- hydroxylated monoclinic ZrO2(-111), with 4.5 bridging OH per nm², reaction O-H* + Zr(OtBu)4 → O-Zr(OtBu)3* + tBuOH (first ligand exchange), 1.33 nm² supercell: r2SCAN+rVV10 highest occupied orbital energy E_HOMO of the reacted slab (vacuum level at zero, any gaseous product desorbed) -5.62 eV, position of the reacted slab's lowest empty electronic state relative to E_vac after release of any product gas -1.31 eV, difference in surface-normal dipole per cell, reacted surface without any gaseous product minus the step's starting surface (positive towards the vacuum) 0.59 e Å
- α-cristobalite SiO2(101) with a single-silanol density of 4.9 nm⁻², reaction O-SnBr3* + NH3 → O-SnBr2(NH2)* + HBr (co-reactant's ligand exchange; following O-H* + SnBr4 → O-SnBr3* + HBr; the grafted Sn is bonded to one O of the surface), 1.63 nm² supercell: r2SCAN+rVV10 highest occupied orbital energy E_HOMO of the reacted slab (vacuum level at zero, any gaseous product desorbed) -7.65 eV, position of the reacted slab's lowest empty electronic state relative to E_vac after release of any product gas -3.37 eV, difference in surface-normal dipole per cell, reacted surface without any gaseous product minus the step's starting surface (positive towards the vacuum) 0.15 e Å
- 4H-SiC(11-20) slab with the remaining surface sites capped by H atoms, reaction SiH2(g) + CH3* → CH2(SiH3)* (insertion in a surface bond) at a surface Si atom, H* on a neighboring C, 1.07 nm² periodic cell: r2SCAN+rVV10 (remark: its k-points omit Γ, so the gap may be too wide) vacuum-aligned highest occupied eigenvalue of the initial slab -5.49 eV, pre-reaction slab LUMO (vs. vacuum) -1.54 eV
- hydroxylated monoclinic HfO2 (-111) with terminal and bridging OH densities of 2.3 and 2.3 nm⁻² respectively, reaction O-H* + O-SiH(NMe2)2* → (O)2SiH(NMe2)* + HNMe2 (later ligand exchange; following O-H* + SiH(NMe2)3 → O-SiH(NMe2)2* + HNMe2; the grafted Si is bonded to one O of the surface), 1.31 nm² supercell: r2SCAN+rVV10 vacuum-aligned highest occupied eigenvalue of the initial slab -5.19 eV, pre-reaction slab LUMO (vs. vacuum) -1.62 eV
- Si0.5Ge0.5(100)-(2×1), with one H on each dimer atom, etch step (*Ge)(*Si)(*SiH)GeH + H2O2(g) → (*Si)(*SiH)GeH(OH) + *Ge(OH) (H2O2 breaking the Ge-Ge back bond), at the Ge that starts bonded to H at 1.54, Si at 2.40, Si at 2.46 and Ge at 2.44 Å, whose 2.44 Å bond breaks, 1.22 nm² cell: r2SCAN+rVV10 (remark: its k-points omit Γ, so the gap may be too wide; one random arrangement of the alloy) pre-reaction highest occupied energy level of the slab with respect to vacuum -5.06 eV, E_LUMO (slab, before reaction, vs. vacuum) -3.38 eV, highest occupied orbital energy ε_HOMO of the slab relative to E_vac (post-step, any volatile product removed) -4.85 eV, bottom of the slab's unoccupied states relative to vacuum at the end of the step, with any evolved gas removed -3.06 eV
- Si(100)-(2×1), with one H on each dimer atom, etch step (*Si)2(*SiH)Si• + COF2(g) → (*Si)2(*SiH)SiF + COF(g) (the dangling bond taking F from COF2), 1.18 nm² cell: r2SCAN+rVV10 (remark: its k-points omit Γ, so the gap may be too wide) pre-reaction highest occupied energy level of the slab with respect to vacuum -5.11 eV, E_LUMO (slab, before reaction, vs. vacuum) -3.98 eV, highest occupied orbital energy ε_HOMO of the slab relative to E_vac (post-step, any volatile product removed) -5.44 eV
- H-Ge(111) surface with each top Ge atom singly terminated, etch step (*Ge)GeBr3 + HCl(g) → *GeH + GeBr3Cl(g) (HCl breaking the last Ge-Ge back bond), 1.25 nm² surface cell: r2SCAN+rVV10 (remark: its k-points omit Γ, so the gap may be too wide) pre-reaction highest occupied energy level of the slab with respect to vacuum -5.28 eV, E_LUMO (slab, before reaction, vs. vacuum) -3.79 eV, highest occupied orbital energy ε_HOMO of the slab relative to E_vac (post-step, any volatile product removed) -4.69 eV
- hydroxylated α-Al2O3(0001) surface bearing 15.3 bridging OH per nm², reaction O-TaCl4* + H2O → O-TaCl3(OH)* + HCl (co-reactant's ligand exchange; following O-H* + TaCl5 → O-TaCl4* + HCl; the grafted Ta is bonded to one O and two OH of the surface), 1.37 nm² supercell: r2SCAN+rVV10 vacuum-aligned highest occupied eigenvalue of the initial slab -7.05 eV, pre-reaction slab LUMO (vs. vacuum) -3.67 eV, out-of-plane dipole moment change per cell from the starting surface to the transition state (outward positive) 0.10 e Å
- β-Si3N4(10-10) slab capped with 4.5 NH2/nm² and 4.5 NH/nm², etch step (*N)3SiF + HF(g) → (*N)2SiF2 + *NH (HF breaking the Si-N back bond), 1.32 nm² surface cell: r2SCAN+rVV10 pre-reaction highest occupied energy level of the slab with respect to vacuum -5.01 eV, E_LUMO (slab, before reaction, vs. vacuum) -0.74 eV, change in surface-normal dipole per cell at the TS vs. the pre-reaction surface (outward positive) -0.29 e Å